Computed values

Task: estimate the HSE06 result for AuCrO2 (R-3m).
Answer: narrowing of the HSE06 gap on aligning the spins 0.42 eV and HSE06 gap with parallel spins 1.83 eV

Q: What does HSE06 give for potassium hexafluoromanganate(IV) (Fm$\bar{3}$m, cubic)?
A: The narrowing of the HSE06 gap on aligning the spins is 0.09 eV and the HSE06 gap with parallel spins is 5.68 eV.

Task: estimate the HSE06 result for Cs2MnGeCl6 (Fm-3m).
Answer: narrowing of the HSE06 gap on aligning the spins 0.62 eV and HSE06 gap with parallel spins 2.88 eV

Q: What does HSE06 give for CsCrF$_4$ (P$\bar{6}$2m, hexagonal)?
A: The narrowing of the HSE06 gap on aligning the spins is 0.74 eV and the HSE06 gap with parallel spins is 4.33 eV.

Task: estimate the HSE06 result for Ba2MnO4 (I4/mmm).
Answer: narrowing of the HSE06 gap on aligning the spins 1.32 eV and HSE06 gap with parallel spins 0.48 eV

Q: What does HSE06 give for nickel orthoborate kotoite?
A: The narrowing of the HSE06 gap on aligning the spins is 0.76 eV and the HSE06 gap with parallel spins is 4.14 eV.

Q: What does HSE06 give for elpasolite-type K$_2$LiFeF$_6$?
A: The narrowing of the HSE06 gap on aligning the spins is 0.15 eV and the HSE06 gap with parallel spins is 5.12 eV.

Q: What does HSE06 give for CsCrF$_3$ (P4/mmm, tetragonal)?
A: The narrowing of the HSE06 gap on aligning the spins is 1.05 eV and the HSE06 gap with parallel spins is 2.24 eV.